Calculated properties

An O atom (bonded to 2 In and 2 Zn; 2.83 Å from the defect) at interstitial H (charge -1; as H on metal; nearest metals Zn at 1.6 Å, Zn at 1.7 Å, Zn at 2.7 Å, In at 2.9 Å and Zn at 3.2 Å) in amorphous In-Zn oxide (In:Zn = 1:3) was studied in r²SCAN (remark: such values missed their lab check; a learned potential made the glass; usually not the lowest form at this charge; includes a lasting rearrangement of the glass), where its quadrupole coupling C_Q of ¹⁷O equals 4.25 MHz and its field-gradient asymmetry η equals 0.77.
Within HISS, the N_O–Ta_Hf complex in monoclinic hafnium oxide [P2₁/c] (3-coordinate O site, mean O–Hf bond length 2.08 Å, spin-only moments 1 μB (charge +3) and 0 μB (charge +2), charge +3 in a higher-lying local minimum) (remark: one charge is never the lowest (negative U); the pair isn't bound at some charges; this method missed its lab check) is found to have a transition level above valence band (+3/+2) of 1.85 eV and a transition level below conduction band (+3/+2) of 4.72 eV.
Within r2SCAN+rVV10, the reaction Si-C + CH3OH → Si-OCH3 + H-C of one molecule with one Si-C bond in amorphous Si₂₈B₂₄N₅₄C₈H₁₀ cell representing SiBCN with 8 at.% H (representative scissile bond of 1.9 Å, attacked Si center bearing 3 N and 1 C, departing C bearing 2 B and 2 Si, angled 99°, 107° and 119° from that bond) (remark: the glass is a bond-switching model; this glass's gap and easiest reactions may be those of defects; the highest of 2 saddles) is found to have a computed gap of the cell at Γ (at the transition state) of 2.61 eV.
The Si_Al–Ti_Al complex in aluminum nitride (AlN) (charge +1, spin 1/2, about C1 symmetry, nucleus: Al with 4 N at 1.87 to 1.95 Å, 3.17 Å from the atom with the most spin) was studied in HSE06, where its net spin on the atom (in its Voronoi cell) equals 0.007 electrons, its net s spin on the atom (in its PAW sphere) equals 0.001 electrons, its net p spin on the atom (in its PAW sphere) equals 0.002 electrons and its net d spin on the atom (in its PAW sphere) equals 0.001 electrons.
Within DD-PBE0, F_O in low-density a-InGaZnO₄ (5.24 g/cm³) (original O-site coordination: Ga, Zn and In at 1.83, 1.98 and 2.05 Å, respectively) (remark: a learned potential made the glass; not checked against measurements; one site in one model) is found to have a Fermi level, counted upwards from the conduction band minimum, at which the ion takes two electrons and parts into a neutral O vacancy and a distant ion (charge +1) of -0.28 eV.
The reaction WF5* → WF4* + F* (further dissociation; following WF6 → WF5* + F*; the grafted W is bonded to one Pt of the surface) on pristine Pt(111) surface (1.07 nm² slab cell) was studied in r2SCAN+rVV10 (remark: not checked against measurements; its electronic state is in doubt), where its reaction energy equals 0.73 eV.
Within PBE0-D3(BJ)/SMD//B3LYP-D4, the aqueous-phase scission of the Si-O linkage by H₃PO₄ with H₃O⁺ in the Si(CH₃)₂(OH)-OSi(OH)₃ cluster representing a low-κ organosilicate dielectric (with 3 extra water molecules treated explicitly, 1 mol L⁻¹ preassembled etchant, via an associative pathway) (remark: this method missed its lab check; the change with temperature is unreliable) is found to have a log10 of the Eyring rate per bond in s⁻¹ (80 °C, 1 mol/L of preassociated etchant) of -3.1 and a log10 of the Eyring rate per bond in s⁻¹ (160 °C, 1 mol/L of preassociated etchant) of -2.1.
Within LDA on PBEsol geometries, O atoms randomly occupying interstitial sites in titanium disilicide (TiSi₂) [Cmcm] (3.0 defects per 100 lattice sites) (remark: the interstitials may not be on their most stable site) is found to have a change in energy per interstitial (if begun instead on the site that a later DFT search found) of -0.18 eV.
Within HSE06, a Pt_Cd center in wurtzite cadmium selenide [P6₃mc] is found to have a highest stable charge of 1 e and a lowest stable charge of -1 e.
Within r2SCAN ΔSCF on r2SCAN+rVV10 geometries, a Cl atom (bonded to In of the surface) of reacted Si2Cl6 (split into Cl5Si2 (on P) and Cl (on In)) on clean InP(110) surface (0.68 nm⁻² coverage) (remark: not checked against measurements; other products may be lower) is found to have a core-level Cl 2p3/2 binding-energy shift (relative to Cl bonded to Si in gaseous Si2Cl6) of -3.83 eV, an initial-state part of the Cl 2p3/2 shift (relative to Cl bonded to Si in gaseous Si2Cl6) of -1.94 eV and a final-state (screening) part of the Cl 2p3/2 shift (relative to Cl bonded to Si in gaseous Si2Cl6) of -1.89 eV.
Within transition-state theory with Eckart tunneling on PW6B95-D3(BJ)//ωB97X-D3(BJ), the gas-phase reaction GaHF₂ + H₂ → GaH₂F + HF (remark: the same calculation in ωB97M-V missed its lab check on rates) is found to have a log10 of the rate constant in cm³ molecule⁻¹ s⁻¹ (100 °C, high-pressure limit) of -26.4, a log10 of the rate constant in cm³ molecule⁻¹ s⁻¹ (200 °C, high-pressure limit) of -23.3, a log10 of the rate constant in cm³ molecule⁻¹ s⁻¹ (300 °C, high-pressure limit) of -21.2 and a log10 of the rate constant in cm³ molecule⁻¹ s⁻¹ (400 °C, high-pressure limit) of -19.8.
A surface O atom (bonded to C and Si, and to Hf of the adsorbate; 0.8 Å below the adsorbate-free surface's top heavy atom) beside intact adsorbed HfCl4 on SiO₂(101) (α-cristobalite, 4.9 OCH₃ nm⁻²) (0.61 nm⁻² coverage) was studied in r2SCAN ΔSCF on r2SCAN+rVV10 geometries (remark: its lab check passed, but had no case like this), where its core-level O 1s binding energy (from the vacuum level of the adsorbate-free surface, calibrated to one measured line) equals 538.08 eV, its core-level O 1s binding-energy shift (relative to the substrate's own line) equals 1.23 eV, its initial-state part of the O 1s shift (relative to the substrate's own line) equals 1.38 eV and its final-state (screening) part of the O 1s shift (relative to the substrate's own line) equals -0.15 eV.
cobalt (Co) [P6₃/mmc] (under uniaxial tension along [0001], all other stress components relaxed) was studied in PBEsol (remark: not checked against measurements; approximate; only a few wavevectors were tested), where its true stress at the first instability (by a soft phonon) equals 30.0 GPa and its engineering tensile strain at the first instability equals 10.4 %.
Sr on Ga's site in beta-Ga2O3 [C2/m] (charge +2, spin 3/2, on the Ga site with 6 O at a mean 2.00 Å, about Cs symmetry, nucleus: O with 3 Ga at 1.92 to 2.07 Å, 5.18 Å from the atom with the most spin) was studied in r2SCAN on HSE06 geometries (remark: a lower, rearranged state exists; a state with opposed spins is lower; the ground state is unsure; in a test radical the isotropic part was over 25% off the all-electron value), where its isotropic ¹⁷O hyperfine coupling a equals -30.9 MHz and its axial ¹⁷O hyperfine coupling b (A∥ = a + 2b) equals -22.4 MHz.
N₂H₄* → NH₂NH* + H* on Ru(0001) precovered with 1.3 cod nm⁻² (1.59 nm² cell, cod: 1,5-cyclooctadiene) was studied in harmonic transition-state theory on optB88-vdW//rev-vdW-DF2 (remark: the same calculation in rev-vdW-DF2 missed its lab check on clean surfaces' barriers; any barrier to entering the layer is left out), where its log10 of the reaction probability per collision from the gas (300 °C, if the layer doesn't block it) equals -0.1.
Within PBEsol on HSE06 geometries, a K_Ga center in gallium nitride (GaN) (charge 0, spin 1, about Cs symmetry, nucleus: K with 5 N at 2.35 to 3.05 Å, part of the defect, 2.35 Å from the atom with the most spin) (remark: the sign means little, as η is near 1) is found to have a quadrupole coupling eQVzz/h of ³⁹K of 2.54 MHz.
the gas-phase formation of GaH₃ and AlH₂(CH₃) from GaH₂(CH₃) and AlH₃ via ligand exchange was studied in ωB97X-D3(BJ), where its Ga-H distance (new bond in the first product) equals 1.57 Å, its Ga-H Mayer bond order (new bond in the first product) equals 0.96, its Hirshfeld charge on the Ga in the first product equals 0.40 e, its Al-C distance (new bond in the second product) equals 1.95 Å, its Al-C Mayer bond order (new bond in the second product) equals 1.07 and its Hirshfeld charge on the Al in the second product equals 0.52 e.
Within HSE06, interstitial Fe (Feᵢ) diffusion in rutile tin dioxide (path: the lowest for long-range travel along one line, charge +3) (remark: the supercell may bias an open shell's anisotropy; not checked against measurements) is found to have a slope of the migration barrier with tensile biaxial strain in the (001) plane of -31 meV/% and a slope of the migration barrier with tensile strain under uniaxial stress along [100] of -6 meV/%.
zinc blende AlN with Ga on 16.7% of the cation sites and Y on 16.7% of the cation sites (stress-free, one quasi-random Al32Ga8Y8N48 cell) was studied in r2SCAN+rVV10, where its effective coordination number of Al equals 4.0, its mean bond length of Al equals 1.907 Å, its effective coordination number of Y equals 4.0, its mean bond length of Y equals 2.208 Å, its effective coordination number of Ga equals 4.0 and its mean bond length of Ga equals 1.967 Å.
Within RPBE on r2SCAN geometries, Be on Al's site in Ru2Al3 [I4/mmm] (the lowest of the inequivalent sites) (remark: not checked against measurements) is found to have a solution energy (against bulk Be and bulk Al) of 0.81 eV.
A surface W atom (bonded to H, O and 10 W; 1.2 Å below the adsorbate-free surface's top heavy atom) beside reacted EtSH (split into C2H5S (on W) and H (on W)) on (110) surface of tungsten with a 2×1 superstructure of oxygen in threefold hollows at half-monolayer coverage (0.88 nm⁻² coverage) was studied in RPBE ΔSCF on r2SCAN+rVV10 geometries (remark: its lab check passed, but had no case like this; other products may be lower), where its core-level W 4f7/2 binding energy (from the Fermi level, calibrated to one measured line) equals 31.53 eV and its core-level W 4f7/2 binding-energy shift (relative to the substrate's own line) equals 0.14 eV.
Within r2SCAN+rVV10//rev-vdW-DF2, MoO₂I₂ on I/Mo(110) at an I precoverage of 5.3 atoms/nm² (simulation cell of 1.12 nm² in the surface plane) (remark: the same calculation in rev-vdW-DF2 missed its lab check on clean surfaces; the layer rearranges into a higher form than its reference, and a lower one may exist; it may split as it lands) is found to have a change in adsorption energy from the clean surface (positive if weaker) of 3.30 eV.
An In atom (bonded to 4 O; 2.79 Å from the defect) at interstitial H (charge -1; as a hydroxyl; nearest metals In at 2.4 Å, In at 2.7 Å, In at 2.8 Å, In at 2.8 Å and Zn at 3.2 Å) in amorphous ternary oxide containing indium and zinc in a mole ratio of 5 to 1 was studied in r²SCAN (remark: such values missed their lab check, which had only other elements; a learned potential made the glass; it may ionize in a larger cell; metals trap two of the electrons, and in HSE06 such forms are almost never as stable as charge +1; includes a lasting rearrangement of the glass), where its quadrupole coupling C_Q of ¹¹⁵In equals 418 MHz and its field-gradient asymmetry η equals 0.57.
Within r²SCAN, the Al_Y–Zr_Y complex in C-type yttrium oxide (q = -1, 6-fold coordinated Y site, host Y–O bond lengths 2.25–2.33 Å) is found to have a Bader charge of O (one atom 1.1 Å from the defect's centre) of -1.55 e, a Bader charge of O (one atom 2.0 Å from the defect's centre) of -1.38 e, a Bader charge of O (one atom 2.4 Å from the defect's centre) of -1.59 e, a Bader charge of O (one atom 2.8 Å from the defect's centre) of -1.58 e, a Bader charge of Y (one atom 3.1 Å from the defect's centre) of 2.11 e and a Bader charge of O (one atom 3.1 Å from the defect's centre) of -1.42 e.
An In atom (bonded to 5 O at 2.10 to 2.24 Å) in a-InGaZnO (In:Ga:Zn = 1:1:4) (quenched structure 6, no defects) was studied in r²SCAN (remark: such values missed their lab check, which had only other elements; a learned potential made the glass), where its quadrupole coupling C_Q of ¹¹⁵In equals -101 MHz and its field-gradient asymmetry η equals 0.78.
One Kr atom in amorphous Nb2O5 (at one cell's lowest site, centred 2.71 Å from the nearest atom of the undisturbed glass, closest contact Kr to O 2.90 Å, at rest) was studied in r2SCAN+rVV10 (remark: a learned potential made the glass), where its harmonic wavenumber of the guest with the glass held still (highest mode) equals 120 cm-1, its harmonic wavenumber of the guest with the glass held still (2nd highest mode) equals 100 cm-1 and its harmonic wavenumber of the guest with the glass held still (3rd highest mode) equals 70 cm-1.
Within HSE06, the Ga_Al–N_O complex in theta-alumina (charge 0, spin 1/2, on the Al site with 4 O at a mean 1.77 Å and the O site with 3 Al at a mean 1.79 Å, about C1 symmetry, nucleus: O with 3 Al at 1.75 to 1.88 Å, 2.85 Å from the atom with the most spin) is found to have an isotropic ¹⁷O hyperfine coupling a of -2.31 MHz, an axial ¹⁷O hyperfine coupling b (A∥ = a + 2b) of -2.37 MHz, a quadrupole coupling eQVzz/h of ¹⁷O of 3.01 MHz, a field-gradient asymmetry η of 0.16, a net spin on the atom (in its Voronoi cell) of 0.011 electrons and a net p spin on the atom (in its PAW sphere) of 0.010 electrons.
Within r2SCAN + one-dimensional multiphonon theory with HSE06 coupling, the Al_Si–Al_Si complex in 4H-silicon carbide (h-site Si next to h-site Si, N↑ − N↓ equivalent to 1 μB with defect charge -1 and 0 μB with defect charge -2) (remark: the pair isn't bound at some charges; from an extrapolated curve; near or past the s-wave limit, so it only shows fast capture; such values missed their lab check badly, and real capture can be far faster) is found to have a direct multiphonon capture cross-section at 300 K (hole capture at charge -2) of 3.7e-14 cm².
A Ga atom (bonded to 4 O; 3.14 Å from the defect) at interstitial H (charge -1; as H on metal; nearest metals Ga at 1.6 Å, Zn at 1.7 Å, Zn at 2.8 Å, Ga at 3.1 Å and Zn at 3.4 Å) in amorphous ternary oxide containing gallium and zinc in a mole ratio of 1 to 2 was studied in r²SCAN (remark: such values missed their lab check; a learned potential made the glass; usually not the lowest form at this charge; includes a lasting rearrangement of the glass), where its quadrupole coupling C_Q of ⁷¹Ga equals 19.5 MHz and its field-gradient asymmetry η equals 0.30.
Within LAK on r2SCAN geometries, a Zn atom (with a share of the trapped electrons; neighbours O at 1.98, 2.04 and 2.05 Å; nearest metal Ga at 2.44 Å; 3.76 Å from the defect) at interstitial H (charge -1; as a hydroxyl; nearest metals Zn at 2.4 Å, In at 2.7 Å, In at 3.1 Å, Ga at 3.1 Å and Ga at 3.2 Å) in a-InGaZnO (In:Ga:Zn = 4:1:1) (remark: such values missed their lab check; a learned potential made the glass; it may ionize in a larger cell; metals trap two of the electrons, and in HSE06 such forms are almost never as stable as charge +1; includes a lasting rearrangement of the glass) is found to have a quadrupole coupling C_Q of ⁶⁷Zn of 16.5 MHz and a field-gradient asymmetry η of 0.37.
The reaction Zn-O + NH3 → Zn-NH2 + H-O of one molecule with one Zn-O bond in ZnSnO₃ (amorphous) (one representative bond of length 2.09 Å between the attacked Zn (bound to 4 O) and the departing O (bound to 2 Sn and 1 Zn, at 95° and 140° to the bond)) was studied in r2SCAN on r2SCAN+rVV10 geometries (remark: the same calculation in r2SCAN+rVV10 missed its lab check on reaction energies; a learned potential made the glass; other bonds change too; the search is unsure in glasses with a metal), where its reaction energy (from the free gas and the empty glass, negative if favourable) equals 1.17 eV.
Within CCSD(T)//ωB97X-D3(BJ), the gas-phase dissociative electron attachment e⁻ + ZrCl3(OEt) → ZrCl3⁻ + OEt (remark: not checked against measurements; a ground state's spin is unsure; a structure keeps a stray imaginary mode) is found to have a thermochemical threshold energy at 0 K of 3.69 eV.